Ag3 Cu1 [P4/nmm] was studied in DFT-HSE06, where its DOS near E_F (about ±0.2 eV) equals 0.225 states/eV per atom.
The point defect Va(Sc)^× in O2 Sc1 Sn1 [R-3m] (28-atom cell, from the pure elements) was studied in DFT-PBEsol, where its energy of formation equals 8.31 eV.
ordered Hg0.5Zn0.5Se0.75Te0.25 [P-4m2] was studied in DFT-r2SCAN, where its calculated energy separation between the highest filled and lowest empty states equals 0.112 eV.
The point defect N(O) (site 2 of 3) in kagome-staircase nickel orthovanadate (1 in 16) was studied in PBEsol+DMFT, where its largest screened d-shell local moment in the paramagnetic phase equals 1.826 μB and its largest instantaneous d-shell magnetic moment equals 1.878 μB.
Within DFT-HSE06, the point defect Va(K)^× (8-fold site) in B1 K2 Na1 P2 [C2/m] (36-atom cell) (remark: doubtful: the k-mesh, or the interpolation on it, may be too coarse) is found to have a calculated widest DOS gap near the Fermi level E_F of 2.171 eV, a total spin moment m_s of the cell of 1 μB and a maximum local spin moment of 0.058 μB.
Be1 Hg9 Mg2 S6 Te6 [Cm] was studied in DFT-r2SCAN, where its mixing enthalpy with respect to R3m BeHg3S2Te2 and R3m MgHg3S2Te2 equals -4.687 meV/atom.
Within SevenNet-0 (machine-learned potential), the point defect Va(Pd)^× (13-fold site) in Cr1 Pd3 Ti4 [P4/mmm] (32-atom cell, from the pure elements) is found to have an energy of formation of 2.18 eV.
scandium orthoaluminate [P21/m] was studied in DFT-PBEsol (remark: without LO-TO splitting), where its highest optical phonon frequency at Γ equals 793 1/cm.
Within PBEsol+DMFT, γ′-TiCo3 is found to have a largest screened d-shell local moment in the paramagnetic phase of 0.324 μB and a largest instantaneous d-shell magnetic moment of 1.615 μB.
Within PET-OMAD-S (machine-learned potential), the point defect Si(Ge) in As2 Ge1 La4 [I-42d] (1 in 4) is found to have a ΔE_sub of 0.35 eV.
a Pb4 S5 Sn1(100) slab [I4/m] (9.3 Å film) was studied in DFT-HSE06 (remark: doubtful: the cells may differ in a second way, such as a distortion that only some of them made, so their differences needn't come from the stated change), where its surface energy per unit area equals 0.23 J/m².
Within DFT-PBEsol, a tritin tetraoxide(100) slab [Pbam] (18.2 Å film) is found to have a surface energy per unit area of 0.27 J/m².